Formula, Symmetry, Case, Functional, Result
InNY3, "Pm-3m, #221", -, r²SCAN, crystal density 5.90 g/cm³; energy above the convex hull of competing phases -97 meV atom⁻¹; cohesive energy 5.09 eV per atom; D(E_F) 0.40 per eV per atom
FeO3Rb, "Pnma, #62", -, r²SCAN, computed bandgap energy 0.8 eV
Co4MgMnNiYb2, "Imma, #74", -, r²SCAN, atomic volume 15 Å3/atom
LaNaO7Ta2, "Imma, #74", -, GGA-PBEsol, computed smallest direct gap 1.97 eV
RbKPdTeO5, P21/m, -, r²SCAN, net magnetic moment μ 0.0 μ_B/atom
Ba3O12RbZr4, "Im-3m, #229", neutral V_O, r²SCAN, vacancy-induced Δμ_tot -2.53 Bohr magnetons
F15H12In2MgN3Zn4, "C2, #5", -, "derived from HSE06, and from the study of self-trapping (r2SCAN, with the carrier's self-interaction removed), with any spin-orbit correction", "computed energy gap, corrected for any spin-orbit coupling, minus the depth of the self-trapped hole (STH) state measured from the VBM 1.76 eV"
CaCu2Se2, "P-3m1, #164", -, r²SCAN, r2SCAN electronic dielectric constant 8.23